| Compound | Symmetry | Functional | Bulk modulus K [GPa] |
|---|---|---|---|
| rhombohedral CuSiAsS | R3m, #160 | PET-OMAD-S (machine-learned potential) | 82 |